## polar orthorhombic (Pca21) HfO2 with Gd on 6.25% of the cation sites, Ce on 3.12% of the cation sites and compensating vacancies on 1.56% of the O sites, stress-free, one quasi-random Hf29Gd2CeO63 cell, uniform polarization reversal through the tetragonal structure
DFT (PBEsol) results
remark: the same calculation in r2SCAN+rVV10 missed its lab check; real films switch at far lower fields
forward-switching intrinsic E$_{c}$, from the steepest gradient of the energy–polarization path: 13.3 MV/cm
intrinsic coercive field from the maximum slope of the switching path, backward: 10.1 MV/cm

## ZrO$_{2}$ (polar orthorhombic Pca2₁) doped with Sm on 6.25% of the cation sublattice and charge-balanced by vacancies on 1.56% of O sites, stress-free, one quasi-random Zr30Sm2O63 cell, uniform polarization reversal with oxygen crossing the cation planes, through Pbcm
r2SCAN+rVV10 results
remark: this method missed its lab check; real films switch at far lower fields
forward-switching intrinsic E$_{c}$, from the steepest gradient of the energy–polarization path: 14.6 MV/cm
intrinsic coercive field from the maximum slope of the switching path, backward: 14.0 MV/cm

## ferroelectric Pca21-phase HfO$_{2}$ with uncompensated V_O (1.56% of O sites), (001) film at -2% biaxial strain, Hf32O63 cell, uniform polarization reversal through the tetragonal structure
DFT (PBEsol) results
remark: the same calculation in r2SCAN+rVV10 missed its lab check; real films switch at far lower fields
forward-switching intrinsic E$_{c}$, from the steepest gradient of the energy–polarization path: 18.8 MV/cm
intrinsic coercive field from the maximum slope of the switching path, backward: 18.5 MV/cm

## ZrO$_{2}$ (polar orthorhombic Pca2₁) doped with Y on 6.25% of the cation sublattice and charge-balanced by vacancies on 1.56% of O sites, (111) film at 0% biaxial strain, one quasi-random Zr30Y2O63 cell, uniform polarization reversal through the tetragonal structure
DFT (r2SCAN) results
remark: the same calculation in r2SCAN+rVV10 missed its lab check; real films switch at far lower fields
forward-switching intrinsic E$_{c}$, from the steepest gradient of the energy–polarization path: 7.6 MV/cm
intrinsic coercive field from the maximum slope of the switching path, backward: 5.7 MV/cm

## w-AlN:Sc with Sc at 16.7% of cation sites, (0001) film at -1% biaxial strain, one quasi-random Al40Sc8N48 cell, uniform polarization reversal through the layered hexagonal structure
r2SCAN+rVV10 results
remark: this method missed its lab check; real films switch at far lower fields
forward-switching intrinsic E$_{c}$, from the steepest gradient of the energy–polarization path: 34.9 MV/cm
intrinsic coercive field from the maximum slope of the switching path, backward: 35.0 MV/cm

## B4 Al$_{0.75}$Sc$_{0.25}$N with 8.33% P occupancy of the anion site, stress-free, one quasi-random Al36Sc12P4N44 cell, uniform polarization reversal through the layered hexagonal structure
r2SCAN+rVV10 results
remark: this method missed its lab check; real films switch at far lower fields
forward-switching intrinsic E$_{c}$, from the steepest gradient of the energy–polarization path: 24.4 MV/cm
intrinsic coercive field from the maximum slope of the switching path, backward: 21.9 MV/cm

## polar Pca2₁ ZrO$_{2}$ with cation-site fractions of 12.5% Al and 12.5% Ta, stress-free, one quasi-random Zr24Al4Ta4O64 cell, uniform polarization reversal with the polar and spacer layers swapping roles
DFT (r2SCAN) results
remark: the same calculation in r2SCAN+rVV10 missed its lab check; real films switch at far lower fields
forward-switching intrinsic E$_{c}$, from the steepest gradient of the energy–polarization path: 3.7 MV/cm
intrinsic coercive field from the maximum slope of the switching path, backward: 3.0 MV/cm

## w-GaN:Sc with Sc at 16.7% of cation sites, stress-free, one quasi-random Ga40Sc8N48 cell, uniform polarization reversal through the layered hexagonal structure
DFT (r2SCAN) results
remark: the same calculation in r2SCAN+rVV10 missed its lab check; real films switch at far lower fields
forward-switching intrinsic E$_{c}$, from the steepest gradient of the energy–polarization path: 30.9 MV/cm
intrinsic coercive field from the maximum slope of the switching path, backward: 30.9 MV/cm

## polar orthorhombic ZrO$_{2}$ (space group Pca2₁), (111) film at +1% biaxial strain, uniform polarization reversal with oxygen crossing the cation planes, through Pbcm
DFT (r2SCAN) results
remark: the same calculation in r2SCAN+rVV10 missed its lab check; real films switch at far lower fields
forward-switching intrinsic E$_{c}$, from the steepest gradient of the energy–polarization path: 15.0 MV/cm
intrinsic coercive field from the maximum slope of the switching path, backward: 15.0 MV/cm

## Si-alloyed polar Pca2₁ ZrO$_{2}$ with Si on 6.25% of cation sites, (111) film at +1% biaxial strain, one quasi-random Zr30Si2O64 cell, uniform polarization reversal with the polar and spacer layers swapping roles
DFT-LDA results
remark: the same calculation in r2SCAN+rVV10 missed its lab check; the polar phase is strongly distorted; real films switch at far lower fields
forward-switching intrinsic E$_{c}$, from the steepest gradient of the energy–polarization path: 6.1 MV/cm
intrinsic coercive field from the maximum slope of the switching path, backward: 17.6 MV/cm

## w-Al$_{0.67}$Sc$_{0.33}$N:La with La at 16.7% of cation sites, (0001) film at +2% biaxial strain, one quasi-random Al24Sc16La8N48 cell, uniform polarization reversal through the layered hexagonal structure
DFT (PBEsol) results
remark: the same calculation in r2SCAN+rVV10 missed its lab check; real films switch at far lower fields
forward-switching intrinsic E$_{c}$, from the steepest gradient of the energy–polarization path: 15.5 MV/cm
intrinsic coercive field from the maximum slope of the switching path, backward: 18.0 MV/cm

## Hf$_{0.5}$Zr$_{0.5}$O$_{2}$ (polar orthorhombic Pca2₁) doped with Ca on 3.12% of the cation sublattice and charge-balanced by vacancies on 1.56% of O sites, (001) film at +1% biaxial strain, one quasi-random Zr16Hf15CaO63 cell, uniform polarization reversal with oxygen crossing the cation planes, through Pbcm
DFT (PBEsol) results
remark: the same calculation in r2SCAN+rVV10 missed its lab check; real films switch at far lower fields
forward-switching intrinsic E$_{c}$, from the steepest gradient of the energy–polarization path: 16.8 MV/cm
intrinsic coercive field from the maximum slope of the switching path, backward: 16.8 MV/cm